First-principles data

Compound; Symmetry; System; Method; Remark; Result
HfZr5TiN7; Cm; Cl substituting for N (site 2 of 7), 1 in 21; r²SCAN+SOC; -; electronic DOS in a window of about ±0.4 eV centered on the Fermi energy 0.349 states/eV per atom
YCo3Ga2; P6/mmm; neutral Y vacancy (18-fold site), 36-atom cell; HSE; -; "electronic DOS in a window of about ±0.4 eV centered on the Fermi energy 0.329 states/eV per atom; spin polarisation of the electronic states near the Fermi level -1.31 %; maximum spin magnetic moment on a single atom 1.829 μ_B"
Pt3Co; No. 221; Ga replacing Pt (Ga_Pt), doped with 16.7% gallium; r²SCAN; -; "electronic DOS in a window of about ±0.4 eV centered on the Fermi energy 0.946 states/eV per atom; spin polarisation of the electronic states near the Fermi level -55.06 %; M_tot per cell 5.322 μ_B; maximum spin magnetic moment on a single atom 2.091 μ_B"
PdPtLa2P2; No. 187; Se replacing P (Se_P) (next to 3 Pd), site fraction 1/8; r²SCAN+SOC; -; electronic DOS in a window of about ±0.4 eV centered on the Fermi energy 0.417 states/eV per atom
Al5Ag4Ca2; No. 69; Zn replacing Al (Zn_Al) (site 3 of 3), site fraction 1/15; HSE12s; -; electronic DOS in a window of about ±0.4 eV centered on the Fermi energy 0.280 states/eV per atom
RuBaPF; No. 129; -; vdW-DF-C09; doubtful; electronic DOS in a window of about ±0.4 eV centered on the Fermi energy 0.304 states/eV per atom
NiRu2Ba3O9; No. 164; neutral missing Ba atom (v_Ba) (site 1 of 2), calculated in a cell of 30 atoms; GGA-PBEsol; not the ground state; "electronic DOS in a window of about ±0.4 eV centered on the Fermi energy 0.667 states/eV per atom; spin polarisation of the electronic states near the Fermi level -3.94 %; M_tot per cell 0.372 μ_B; maximum spin magnetic moment on a single atom 0.227 μ_B"
Zn4PdPt2; No. 139; neutral Zn antisite on the Pt site (Zn_Pt), calculated in a cell of 28 atoms; HSE; -; electronic DOS in a window of about ±0.4 eV centered on the Fermi energy 0.232 states/eV per atom
AgCu4F8; C2/m; neutral Ag-on-Cu antisite (site 1 of 2), 26-atom cell; LDA; doubtful: the average over energy may be far from the value at the Fermi level itself, and can even change the other way; "electronic DOS in a window of about ±0.4 eV centered on the Fermi energy 0.786 states/eV per atom; spin polarisation of the electronic states near the Fermi level -34.54 %"
A15 Mo3Ge; -; Sn replacing Mo (Sn_Mo), site fraction 1/24; r²SCAN+SOC; -; electronic DOS in a window of about ±0.4 eV centered on the Fermi energy 0.515 states/eV per atom
SnMoTi; No. 139; -; LAK; -; electronic DOS in a window of about ±0.4 eV centered on the Fermi energy 0.716 states/eV per atom
ZnCuBa2O4; No. 123; -; HSE12s; -; electronic DOS in a window of about ±0.4 eV centered on the Fermi energy 0.077 states/eV per atom